Simulation summary

Calculations on monoclinic Cu3(TeO3)2Br2 [C2/m, no. 12] with DFT-r2SCAN yield a magnon band width of 208 meV.
With DFT-r2SCAN, we obtain for Ti4Mn3Ga [Pmmm] a magnon band width of 495 meV.
Calculations on tetragonal RuNbO4 [I41md, no. 109] with DFT-r2SCAN yield a magnon band width of 177 meV, a spin wave stiffness parameter Dsw of 116 meV Å² and an exchange stiffness of 0.69 pJ/m.
Calculations on monoclinic Cs3CrCl7 [P21/c, no. 14] with DFT-r2SCAN yield a magnon band width of 9.8 meV.
Calculations on tetragonal CaMnO2 [P4/mmm, no. 123] with DFT-r2SCAN yield a magnon band width of 20 meV, a max. magnon speed of 8.1 km s⁻¹ and a slowest magnon speed of 6.2 km s⁻¹.
With DFT-r2SCAN, we obtain for Bi2NiAlO6 [R3] a magnon band width of 28 meV.
With DFT-r2SCAN, we obtain for rhombohedral NiPSe3 [R-3, no. 148] a magnon band width of 69 meV and a slowest magnon speed of 6.9 km s⁻¹.